First-principles data

r2SCAN+U predicts that GaVO3 (gallium vanadium oxide) (#62) has a mean atoms-in-molecules (AIM) basin volume for Ga of 7.9 Å3, a mean atoms-in-molecules (AIM) basin volume for V of 8.0 Å3 and a mean atoms-in-molecules (AIM) basin volume for O of 11.3 Å3.
r2SCAN+U predicts that Sr2CuRhO5 (Cmc21) has a mean atoms-in-molecules (AIM) basin volume for Sr of 15.5 Å3, a mean atoms-in-molecules (AIM) basin volume for Cu of 10.9 Å3, a mean atoms-in-molecules (AIM) basin volume for Rh of 11.8 Å3 and a mean atoms-in-molecules (AIM) basin volume for O of 12.6 Å3.
DFT-r2SCAN gives Ta4GeC2N (#187) a mean atoms-in-molecules (AIM) basin volume for Ta of 11.9 Å3, a mean atoms-in-molecules (AIM) basin volume for Ge of 19.0 Å3, a mean atoms-in-molecules (AIM) basin volume for C of 11.1 Å3 and a mean atoms-in-molecules (AIM) basin volume for N of 12.1 Å3.
DFT-r2SCAN predicts that Zr2Ni2Cu2InAl (#115) has a mean atoms-in-molecules (AIM) basin volume for Zr of 13.7 Å3, a mean atoms-in-molecules (AIM) basin volume for Ni of 16.9 Å3, a mean atoms-in-molecules (AIM) basin volume for Cu of 15.7 Å3, a mean atoms-in-molecules (AIM) basin volume for In of 18.5 Å3 and a mean atoms-in-molecules (AIM) basin volume for Al of 10.0 Å3.
DFT-r2SCAN gives Ra3Re2O9 (radium rhenium oxide) (#166) a mean atoms-in-molecules (AIM) basin volume for Ra of 24.3 Å3, a mean atoms-in-molecules (AIM) basin volume for Re of 9.7 Å3 and a mean atoms-in-molecules (AIM) basin volume for O of 12.8 Å3.
DFT-r2SCAN gives BaSr2 (I4/mmm) a mean atoms-in-molecules (AIM) basin volume for Ba of 53.5 Å3 and a mean atoms-in-molecules (AIM) basin volume for Sr of 63.4 Å3.
DFT-r2SCAN gives ZrNb2N (zirconium niobium nitride) (#129) a mean atoms-in-molecules (AIM) basin volume for Zr of 12.7 Å3, a mean atoms-in-molecules (AIM) basin volume for Nb of 18.2 Å3 and a mean atoms-in-molecules (AIM) basin volume for N of 12.3 Å3.
r2SCAN+rVV10 gives BiGaSe (P3m1) a mean atoms-in-molecules (AIM) basin volume for Bi of 37.5 Å3, a mean atoms-in-molecules (AIM) basin volume for Ga of 16.5 Å3 and a mean atoms-in-molecules (AIM) basin volume for Se of 29.8 Å3.
r2SCAN+U predicts that Ba3Fe2TiO9 (P-3m1) has a mean atoms-in-molecules (AIM) basin volume for Ba of 20.0 Å3, a mean atoms-in-molecules (AIM) basin volume for Fe of 7.2 Å3, a mean atoms-in-molecules (AIM) basin volume for Ti of 6.9 Å3 and a mean atoms-in-molecules (AIM) basin volume for O of 11.9 Å3.
DFT-r2SCAN gives SrMgO2 (strontium magnesium oxide) (#62) a mean atoms-in-molecules (AIM) basin volume for Sr of 16.1 Å3, a mean atoms-in-molecules (AIM) basin volume for Mg of 5.1 Å3 and a mean atoms-in-molecules (AIM) basin volume for O of 17.0 Å3.
DFT-r2SCAN gives intermetallic Ta2V3Cu (#194) a mean atoms-in-molecules (AIM) basin volume for Ta of 17.3 Å3, a mean atoms-in-molecules (AIM) basin volume for V of 12.5 Å3 and a mean atoms-in-molecules (AIM) basin volume for Cu of 15.1 Å3.
r2SCAN+U+rVV10 predicts that NH4V(NH3)O(PO4) (#4) has a mean atoms-in-molecules (AIM) basin volume for V of 7.8 Å3, a mean atoms-in-molecules (AIM) basin volume for P of 2.8 Å3, a mean atoms-in-molecules (AIM) basin volume for O of 15.8 Å3, a mean atoms-in-molecules (AIM) basin volume for N of 14.3 Å3 and a mean atoms-in-molecules (AIM) basin volume for H of 2.6 Å3.
DFT-r2SCAN predicts that intermetallic V6CrRu (#200) has a mean atoms-in-molecules (AIM) basin volume for V of 11.6 Å3, a mean atoms-in-molecules (AIM) basin volume for Cr of 15.5 Å3 and a mean atoms-in-molecules (AIM) basin volume for Ru of 20.7 Å3.
DFT-r2SCAN predicts that C14 NdRe2 has a mean atoms-in-molecules (AIM) basin volume for Nd of 17.5 Å3 and a mean atoms-in-molecules (AIM) basin volume for Re of 20.4 Å3.
r2SCAN+rVV10 gives Cs2MnPo2 (Ibam) a mean atoms-in-molecules (AIM) basin volume for Cs of 43.3 Å3, a mean atoms-in-molecules (AIM) basin volume for Mn of 17.4 Å3 and a mean atoms-in-molecules (AIM) basin volume for Po of 60.2 Å3.
DFT-r2SCAN gives Ba5Si3F (#140) a mean atoms-in-molecules (AIM) basin volume for Ba of 30.6 Å3, a mean atoms-in-molecules (AIM) basin volume for Si of 42.9 Å3 and a mean atoms-in-molecules (AIM) basin volume for F of 16.1 Å3.